{"formula": "monoclinic BiO2(111) covered by face-centered cubic Au(111), lattice match 2", "xc": "r²SCAN+rVV10", "remark": "this method failed a lab check: work of separation", "work of separation [J/m2]": 1.23}
{"formula": "α-Li2O(111) covered by tetragonal MoO2(100), lattice match 2", "xc": "r²SCAN+rVV10", "minimum distance across the interface d_min [Å]": 2.02, "interfacial dipole energy [eV]": 2.09}
{"formula": "P63/mmc Hf(0001) on P213 RhSi(111), fit 2", "xc": "r²SCAN+rVV10", "work of separation [J/m2]": 4.97, "minimum distance across the interface d_min [Å]": 2.68, "Φ(Hf) − Φ(RhSi) [eV]": -0.111}
{"formula": "monoclinic Te2O5(001) covered by B2 SmRh(110)", "xc": "r²SCAN+rVV10", "minimum distance across the interface d_min [Å]": 2.16, "interfacial dipole energy [eV]": -2.73}